We ran HSE06 ΔSCF on r²SCAN+rVV10 geometries on a surface O atom (bonded to W of the adsorbate; accepting an H bond from O; 1.0 Å above the adsorbate-free surface's top heavy atom) beside the adsorbed product of the step O-H* + WF6 → O-WF5* + HF on hydroxylated monoclinic HfO2(-111), with 2.3 terminal OH and 2.3 bridging OH per nm² (coverage 0.76 per nm²) (remark: its lab check passed, but had no case like this; the product may have lower forms) and found that its BE(O 1s) relative to E_vac of the surface prior to adsorption (single-line experimental calibration) is 536.46 eV and its O 1s core-level shift with respect to the substrate line is 1.27 eV.
When a surface O atom (bonded to H and Si, and to Si of the adsorbate; donating an H bond to O; level with the adsorbate-free surface's top heavy atom) beside intact adsorbed SiF2 on α-cristobalite SiO₂(101) with 4.9 Q³ silanols/nm² (coverage 0.61 per nm²) is calculated with r²SCAN ΔSCF on r²SCAN+rVV10 geometries (remark: its lab check passed, but had no case like this; at best metastable, as a reacted form is lower), the BE(O 1s) relative to E_vac of the surface prior to adsorption (single-line experimental calibration) is 539.54 eV, the O 1s core-level shift with respect to the substrate line is 1.57 eV, the O 1s initial-state shift vs. the substrate line is 1.45 eV and the final-state term of ΔE_B(O 1s) relative to the substrate peak is 0.12 eV.
We ran PBEsol ΔSCF on r²SCAN+rVV10 geometries on an O atom (bonded to C and Hf; accepting an H bond from O; one of 4 alike) of intact adsorbed Hf(OMe)4 on 4H-SiC(0001) with each outermost Si capped by one OH (coverage 1.02 per nm²) (remark: its lab check passed, but had no case like this; an idealized termination) and found that its BE(O 1s) relative to E_vac of the surface prior to adsorption (single-line experimental calibration) is 535.75 eV.
We ran PBEsol ΔSCF on r²SCAN+rVV10 geometries on an O atom (bonded to H and O) of intact adsorbed H2O2 on bare Si(100), with buckled dimers (p(2×2)) (coverage 0.85 per nm²) (remark: at best metastable, as a reacted form is lower; less sure, as electrons probably drifted into a level that the hole pulls down) and found that its BE(O 1s) relative to E_vac of the surface prior to adsorption (single-line experimental calibration) is 537.21 eV.
When a surface O atom (bonded to H and Ga, and to Ga of the adsorbate; donating an H bond to O; 0.2 Å below the adsorbate-free surface's top heavy atom) beside intact adsorbed GaEt3 on amorphous InGaZnO4 with 6.9 OH per nm² (coverage 0.86 per nm²) is calculated with HSE06 ΔSCF on r²SCAN+rVV10 geometries (remark: its lab check passed, but had no case like this; one small patch, and a learned potential made the glass; the surface is metastable, as it has a lower form), the BE(O 1s) relative to E_vac of the surface prior to adsorption (single-line experimental calibration) is 536.70 eV and the O 1s core-level shift with respect to the substrate line is 2.16 eV.
When a surface O atom (bonded to 2 Al, and to Al of the adsorbate; level with the adsorbate-free surface's top heavy atom) beside the adsorbed product of the step O-H* + AlMe2Cl → O-AlMeCl* + CH4 on hydroxyl-terminated α-Al₂O₃(0001) at a bridging OH coverage of 15.3 nm⁻² (coverage 0.73 per nm²) is calculated with PBEsol ΔSCF on r²SCAN+rVV10 geometries (remark: its lab check passed, but had no case like this; the product may have lower forms), the BE(O 1s) relative to E_vac of the surface prior to adsorption (single-line experimental calibration) is 534.11 eV and the O 1s core-level shift with respect to the substrate line is -0.23 eV.
When the mean line of the regular O atoms inside the amorphous SiO2 in a stack of SiO2 on Si0.75Ge0.25(001) strained to Si is calculated with PBEsol ΔSCF on HSE06 geometries (remark: one small model of the interface; the alloy is an ordered stand-in), the binding energy E_b of oxygen 1s electrons from the top of the Si₀.₇₅Ge₀.₂₅ valence band, anchored to one experimental line is 533.03 eV.
We ran PBEsol ΔSCF on r²SCAN+rVV10 geometries on a surface O atom (bonded to 2 Ti and 2 Sr; level with the surface's top heavy atom; one of 16 alike) of bare tetragonal SrTiO3(001), TiO2-ended (remark: its lab check passed, but had no case like this; the real surface's full reconstruction is left out) and found that its O 1s BE (vs. E_vac, one-point calibration to experiment) is 534.04 eV and its O 1s core-level shift with respect to the substrate line is -0.29 eV.
We ran r²SCAN ΔSCF on r²SCAN+rVV10 geometries on an O atom (in OH; bonded to H, and to Ta of the surface) of reacted acetylacetone (enol) (split into C5H7O (on Ta) and OH (on Ta)) on distorted cubic TaN(100) without adsorbates (coverage 0.65 per nm²) (remark: its lab check passed, but had no case like this; the thin slab distorts; the surface is metastable, as it has a lower form; the slab is probably too thin, so it may be 0.4 eV off; other products may be lower) and found that its O 1s core-level binding energy (CLBE, Fermi-level reference, aligned to one measured peak) is 531.20 eV.
We ran PBEsol ΔSCF on r²SCAN+rVV10 geometries on an O atom (in CO; bonded to C; one of 2 alike) of reacted W(CO)6 (split into C4O4W (on Ir and O) and 2 × CO (on Ir)) on Ir(111) with a quarter monolayer of O adsorbed at fcc hollows in a (2×2) pattern (coverage 0.98 per nm²) (remark: its lab check passed, but had no case like this; other products may be lower) and found that its O 1s core-level binding energy (CLBE, Fermi-level reference, aligned to one measured peak) is 532.07 eV.
We ran PBEsol ΔSCF on r²SCAN+rVV10 geometries on an O atom (in ClMoO2; bonded to Mo, and to Ti of the surface) of the adsorbed product of the step MoO2Cl2 → MoO2Cl* + Cl* on bare anatase TiO2(101) (coverage 0.86 per nm²) (remark: its lab check passed, but had no case like this; the product may have lower forms) and found that its BE(O 1s) relative to E_vac of the surface prior to adsorption (single-line experimental calibration) is 536.54 eV and its O 1s core-level shift with respect to the substrate line is 0.87 eV.
We ran RPBE ΔSCF on r²SCAN+rVV10 geometries on a surface O atom (bonded to 3 Ru, and to Mo of the adsorbate; 0.2 Å above the adsorbate-free surface's top heavy atom) beside reacted Mo(C6H6)2 (split into C6H6Mo (on O and Ru) and C6H6 (with no bond to the surface)) on Ru(0001) slab with an ordered (2×2) overlayer of O adatoms in threefold hcp positions (¼ monolayer) (coverage 0.99 per nm²) (remark: its lab check passed, but had no case like this; other products may be lower) and found that its O 1s core-level binding energy (CLBE, Fermi-level reference, aligned to one measured peak) is 530.80 eV.